First-principles data

Q: What does DFT-PBE give for the (11-20) surface plane of NaMoO2 (sodium molybdenum oxide) (R-3m) (film thickness 7.1 Å) (remark: doubtful: it includes the strain energy of another functional's geometry)?
A: The surface energy per unit area is 1.02 J m⁻².

Task: estimate the r2SCAN+D4 result for the (11-20) surface of Ga2NP (P3m1) (7.0 Å film).
Answer: surface energy per unit area 0.58 J m⁻²

Q: What does r2SCAN+D4 give for the (100) surface plane of Ag3Sb (silver antimonide) (Pmmn) (film thickness 7.4 Å) (remark: doubtful: it includes the strain energy of another functional's geometry)?
A: The surface energy per unit area is 0.78 J m⁻².

Q: What does MACE-MPA-0 (machine-learned potential) give for the (11-20) surface plane of Pd-Ag compound PdAg3 (P-6m2) (film thickness 7.0 Å)?
A: The surface energy per unit area is 0.99 J m⁻².

Q: What does PET-MAD-S 1.6 (machine-learned potential) give for the (111) surface plane of Pd-Cd compound PdCd3 (Pm-3m) (film thickness 9.6 Å)?
A: The surface energy per unit area is 0.74 J m⁻².

Task: estimate the DFT-PBE result for the (11-20) surface of TiTaC2 (R-3m) (6.2 Å film).
Answer: surface energy per unit area 3.53 J m⁻²

Q: What does DFT-PBE give for the (100) surface of alpha-PbO2 (Pbcn) (7.6 Å film) (remark: doubtful: it includes the strain energy of another functional's geometry)?
A: The surface energy per unit area is 1.26 J m⁻².

Task: estimate the PET-OMat-S (machine-learned potential) result for the (10-10) surface plane of TaN (tantalum nitride) (P-62m) (film thickness 7.5 Å).
Answer: surface energy per unit area 2.13 J m⁻²

Task: estimate the DFT (LDA) result for the (001) surface plane of θ-CuGa2 (P4/mmm) (film thickness 17.3 Å) (remark: doubtful: it includes the strain energy of another functional's geometry).
Answer: surface energy per unit area 1.21 J m⁻²

Task: estimate the MACE-MPA-0 (machine-learned potential) result for the (111) surface plane of Cu3Au-type MnNi3 (film thickness 8.1 Å).
Answer: surface energy per unit area 2.19 J m⁻²

Q: What does DFT-PBE give for the (10-10) surface plane of CrMoN2 (chromium molybdenum nitride) (P63/mmc) (film thickness 7.2 Å) (remark: doubtful)?
A: The surface energy per unit area is 2.05 J m⁻².

Q: What does PBE+D3(BJ) give for the (110) surface plane of NaCl-type RbH (film thickness 12.6 Å) (remark: doubtful: it includes the strain energy of another functional's geometry)?
A: The surface energy per unit area is 0.35 J m⁻².

Q: What does MACE-MPA-0 (machine-learned potential) give for the (110) surface plane of Be-Co compound BeCo (Pm-3m) (film thickness 14.5 Å)?
A: The surface energy per unit area is 2.71 J m⁻².

Task: estimate the DFT-PBE result for the (11-20) surface plane of Ni-Al compound NiAl2 (P-3m1) (film thickness 7.0 Å) (remark: doubtful: it includes the strain energy of another functional's geometry).
Answer: surface energy per unit area 1.37 J m⁻²

Task: estimate the PET-OMAD-S (machine-learned potential) result for the (10-10) surface of TiNbC2 (R-3m) (3.6 Å film).
Answer: surface energy per unit area 3.06 J m⁻²

Q: What does PET-OMAD-S (machine-learned potential) give for the (100) surface plane of TiSe (titanium selenide) (Pnma) (film thickness 9.6 Å)?
A: The surface energy per unit area is 1.46 J m⁻².

Task: estimate the DFT (LDA) result for the (010) surface plane of VCrH (vanadium chromium hydride) (Cm) (film thickness 4.3 Å) (remark: doubtful: it includes the strain energy of another functional's geometry).
Answer: surface energy per unit area 3.33 J m⁻²

Task: estimate the DFT-PBEsol result for the (010) surface plane of Ca-Ag-Ga compound Ca2AgGa (Amm2) (film thickness 8.2 Å).
Answer: surface energy per unit area 0.77 J m⁻²

Q: What does DFT (LDA) give for the (110) surface plane of Fe2CoNiB2 (iron cobalt nickel boride) (Fmm2) (film thickness 5.3 Å)?
A: The surface energy per unit area is 3.18 J m⁻².

Task: estimate the EAM (force field) result for the (11-20) surface of AgCuAl2 (R3m) (4.3 Å film).
Answer: surface energy per unit area 1.29 J m⁻²

Q: What does DFT-PBE give for the (10-10) surface plane of Ti2VCN2 (P-3m1) (film thickness 10.4 Å) (remark: doubtful)?
A: The surface energy per unit area is 2.56 J m⁻².

Task: estimate the MACE-MPA-0 (machine-learned potential) result for the (11-20) surface plane of Mn-Fe-Ni compound MnFeNi (P3m1) (film thickness 6.1 Å).
Answer: surface energy per unit area 2.49 J m⁻²

Q: What does optB88-vdW give for the (010) surface of Hf2NiCu (Amm2) (9.7 Å film) (remark: doubtful: it includes the strain energy of another functional's geometry)?
A: The surface energy per unit area is 2.00 J m⁻².

Task: estimate the RPBE result for the (100) surface of Si5C3Ge2 (C2) (11.4 Å film) (remark: doubtful: it includes the strain energy of another functional's geometry).
Answer: surface energy per unit area 1.36 J m⁻²